Simulation summary

[rev-vdW-DF2] hexagonal MoSeTe (P6_3mc): volume = 22.8 Å³/atom
[DFT (LDA)] PdSe2 (Pa-3), Bi substituting for Se, 12.5% Bi: density of states within about 0.4 eV of the Fermi level = 0.552 states/eV per atom